## AgZnAuSiS4 (I-4), (103) surface
r²SCAN+rVV10 results
surface formation energy: 0.5 J m⁻²

## rhombohedral RhCsGeSe2S2(0001) (R3, rhombohedral)
r2SCAN results
surface formation energy: 0.1 J m⁻²

## YAg4SnSb2Te8 (C2/m), (21-1) surface
r2SCAN results
surface formation energy: 0.3 J m⁻²

## orthorhombic iridium tin telluride Ir2SnTe(001) (Pmmn, orthorhombic)
r2SCAN results
surface formation energy: 0.6 J m⁻²